NaScGe₂O₆ (space group C2/c, no. 15), (0 0 1)-oriented surface, 5.3-Å-thick slab
functional: HISS
electron affinity: 2.94 eV

Sc₂Ge₃Te₆ (space group Cm, no. 8), As_Te (site 3 of 6), substituted fraction x = 1/18
functional: rVV10
remark: doubtful: it relaxed to a cell whose proportions differ from the given one's by over 8%
density of states within about 0.4 eV of the Fermi level: 0.208 states/eV per atom

Ru₂CoAg (space group P3m1, no. 156), (112̄0)-oriented surface, 6.7-Å-thick slab
functional: DFT (r2SCAN)
remark: doubtful
surface energy: 2.20 J/m2

WAs₂ (space group Cmc2₁, no. 36), (0 1 0)-oriented surface, 11.7-Å-thick slab
functional: DFT (LDA)
density of states within about 0.2 eV of the Fermi level: 0.451 states/eV per atom

Na₂SrSnI₆ (space group R3, no. 146), Cl_I (site 1 of 2), substituted fraction x = 1/18
functional: hybrid DFT (HSE06)
calculated widest gap near the Fermi level: 3.707 eV
calculated gap between filled and empty levels: 3.707 eV

Y₄ZnC₂Bi (space group P6̄m2, no. 187), (112̄0)-oriented surface, 3.6-Å-thick slab
functional: DFT (r2SCAN)
density of states within about 0.2 eV of the Fermi level: 0.446 states/eV per atom

Cd₃Ga₂GeO₈ (space group Cm, no. 8), neutral V_O (site 2 of 8), periodic cell with 28 atoms
functional: DFT (r2SCAN)
calculated widest gap near the Fermi level: 0.783 eV
calculated gap between filled and empty levels: 0.783 eV

CdMn₂Br₆, neutral V_Cd in a sheet, 36 atoms per supercell, pure elements as reference
functional: MACE-MPA-0 (machine-learned potential)
defect formation energy: 1.66 eV

MgHfZn, thin film exposing the (100) face, ~8 Å thick, outermost Mg replaced by In
functional: WC
work function: 3.64 eV

Zn₃SSe₂ (space group I4̄m2, no. 119), (1 0 0)-oriented surface, 5.9-Å-thick slab
functional: DFT (PBEsol)
ionization energy: 5.71 eV

ordered Cd₀.₇₅Hg₀.₂₅Te (space group I4̄2m, no. 121), Bi_Te, substituted fraction x = 1/16
functional: r2SCAN+rVV10
remark: doubtful
calculated widest gap near the Fermi level: 0.374 eV
expt.: Cd0.75Hg0.25Te (alloy, F-43m): optical gap 1.03 eV (film, electrodeposited, annealed at 300 C, optical absorption)

GaAl₄As₂Sb₃ (space group I4̄m2, no. 119), Ge_Ga, substituted fraction x = 1/5
functional: DFT (r2SCAN)
substitution energy: 1.58 eV

HgGeSe (space group P21/m), (100) surface, 3.9 Å film
functional: hybrid DFT (HSE06)
electron affinity: 3.64 eV

wolframite-type FeVO₄ (space group P2/c, no. 13)
functional: PBEsol+U
remark: not the ground state
mean electron mass: 1.47 m_e

cubic double perovskite Sr₂AlNbO₆, P_O, substituted fraction x = 1/24
functional: DD-RSH-CAM
net spin moment of the cell: 1 μB

ScPtNiGa (space group P6̄m2, no. 187), (112̄0)-oriented surface, 4.1-Å-thick slab
functional: DFT (PBEsol)
work function: 4.42 eV

Zr₆SiSb₂ (space group P31m, no. 157), Ta_Zr (12-fold site), substituted fraction x = 1/18
functional: WC
density of states within about 0.4 eV of the Fermi level: 0.726 states/eV per atom

CdCoOS (space group P4/nmm), (101) surface, 10.2 Å film
functional: HISS
largest spin moment on one atom: 2.611 μB

InCoTiS₃ (space group P2₁/m, no. 11), Cd_Ti, substituted fraction x = 1/6
functional: DFT (PBEsol)
density of states within about 0.4 eV of the Fermi level: 0.550 states/eV per atom
spin polarisation near the Fermi level: -8.58 %
net spin moment of the cell: 3.385 μB
largest spin moment on one atom: 0.651 μB

La2Fe2P2N (space group C2/m), (110) surface, 10.4 Å film
functional: AM05
density of states within about 0.2 eV of the Fermi level: 0.725 states/eV per atom

KBiSe₂ (space group R3m, no. 160), neutral V_Bi, 28 atoms per supercell, pure elements as reference
functional: vdW-DF-cx
remark: doubtful: it includes the strain energy of another functional's geometry
defect formation energy: 4.46 eV

Tl₂MnSnCl₆ (space group R3̄, no. 148), (112̄0)-oriented surface, 14.8-Å-thick slab
functional: DFT (PBEsol)
remark: not the ground state; doubtful: the result may have an error that comes from the set-up or the analysis
largest spin moment on one atom: 4.336 μB

V₅Al₃ (space group I4/mmm, no. 139), (1 0 0)-oriented surface, 9.1-Å-thick slab
functional: hybrid DFT (HSE06)
calculated band gap: 0.00 eV

InSn (space group I4₁/amd, no. 141), (1 1 0)-oriented surface, 6.9-Å-thick slab
functional: BEEF-vdW
calculated band gap: 0.00 eV
expt.: bulk InSn (phase not stated): band gap 0 eV (a metal, no gap)

Sc₃ZnC (space group Cmcm, no. 63)
functional: hybrid DFT (HSE06)
density of states within about 0.4 eV of the Fermi level: 0.703 states/eV per atom
shear modulus (Hill average): 43.80 GPa
Young's modulus (Hill average): 111.1 GPa
Poisson's ratio (Hill average): 0.268
longitudinal speed of sound in a polycrystal: 5.991 km/s
transverse speed of sound in a polycrystal: 3.373 km/s

YPtCuGa₂ (space group P4/nmm, no. 129)
functional: hybrid DFT (HSE06)
density of states within about 0.4 eV of the Fermi level: 0.429 states/eV per atom

GaAlSe₃ (space group C2/m, no. 12), two-dimensional (2D) nanosheet, 1L
functional: MACE-MPA-0+D3(BJ) (machine-learned potential)
cleavage energy: 0.34 J/m2

Ca₅Ag (space group P4/mmm, no. 123)
functional: HISS+SOC
density of states within about 0.2 eV of the Fermi level: 0.820 states/eV per atom

Ga₂Ge₂O₇ (space group C2/m, no. 12), (0 1 0)-oriented surface, 12.8-Å-thick slab
functional: HSE12
ionization energy: 9.43 eV

Y3Co2Ni (space group P4/mmm), (110) surface, 9.4 Å film
functional: hybrid DFT (HSE06)
calculated band gap: 0.00 eV

ZrSeTe (space group P6₃mc, no. 186), two-dimensional (2D) nanosheet, 3 layers thick
functional: rVV10
cleavage energy: 0.39 J/m2

α-K₂ZnBr₄, neutral V_K (site 2 of 2), 28 atoms per supercell, pure elements as reference
functional: MACE-MPA-0 (machine-learned potential)
defect formation energy: 3.44 eV